DFT results

Task: estimate the HSE06 result for gallium replacing magnesium (Ga_Mg) in wolframite-type MgMoO₄ [P2/c] (substituted fraction x = 1/4) (remark: doubtful: it includes the strain energy of another functional's geometry).
Answer: substitution energy 2.93 eV

Q: What does r²SCAN+D3(BJ) give for tin replacing bismuth (Sn_Bi) (site 3 of 3) in Bi₃Sb₂ScTe₉ [P3m1] (substituted fraction x = 1/9)?
A: The substitution energy is 0.15 eV.

Task: estimate the HSE06 result for lanthanum replacing yttrium (La_Y) in CuMg₃RhY₃Zn [P3] (substituted fraction x = 1/9).
Answer: substitution energy 0.13 eV

Task: estimate the SevenNet-0 (machine-learned potential) result for Al substituting for Ni in NiSi2 [I4/mmm] (under -0.75% of biaxial strain in the (001) plane, 1 in 8).
Answer: substitution energy 2.25 eV

Task: estimate the r2SCAN result for arsenic replacing sulfur (As_S) (site 2 of 3) in Ag₂GeS₄Sb [Pmn2₁] (substituted fraction x = 1/16) (remark: doubtful: the cells may differ in a second way, such as a distortion that only some of them made, so their differences needn't come from the stated change).
Answer: substitution energy 0.47 eV

Task: estimate the LDA result for tellurium replacing oxygen (Te_O) in OZn (substituted fraction x = 1/24) (remark: doubtful: it includes the strain energy of another functional's geometry).
Answer: substitution energy 4.87 eV

Task: estimate the PBEsol result for Cd substituting for Zn (site 4 of 4) in MgZn2O3 [Pm] (1 in 16).
Answer: substitution energy 1.07 eV

Q: What does rev-vdW-DF2 give for Ge substituting for Si in CaRuPtSi2 [I-4m2] (1 in 10) (remark: doubtful: it includes the strain energy of another functional's geometry)?
A: The substitution energy is 0.49 eV.

Q: What does HSE06 give for V substituting for Ge in Ag2In2GeSe6 [Cc] (1 in 4)?
A: The substitution energy is -0.97 eV.

Task: estimate the PBEsol result for Al substituting for Cd in Mg2CdZnTe4 [Amm2] (1 in 4) (remark: doubtful).
Answer: substitution energy 0.91 eV

Task: estimate the HSE06 result for Ru substituting for Ir (4-fold site) in Y2Ir3PdGa4 [C222] (1 in 9).
Answer: substitution energy 0.64 eV

Task: estimate the LDA result for bromine replacing iodine (Br_I) (site 2 of 3) in ClI₂Zr [Amm2] (substituted fraction x = 1/16) (remark: doubtful: it includes the strain energy of another functional's geometry).
Answer: substitution energy -0.41 eV

Q: What does PBEsol give for manganese replacing vanadium (Mn_V) in C15 TaV₂ (substituted fraction x = 1/16)?
A: The substitution energy is -1.10 eV.

Q: What does HSE06 give for Ti substituting for W in Nb3WMo4 [P4/mmm] (1 in 4) (remark: doubtful)?
A: The substitution energy is 0.03 eV.

Q: What does r²SCAN+rVV10 give for silicon replacing antimony (Si_Sb) (site 2 of 3) in ordered InAs₀.₄Sb₀.₆ [Cm] (substituted fraction x = 1/9) (remark: doubtful)?
A: The substitution energy is 1.12 eV.

Task: estimate the PBEsol result for Sb substituting for Pb (site 1 of 2) in Pb3SnSe4 [Pmn21] (1 in 12) (remark: doubtful).
Answer: substitution energy 0.95 eV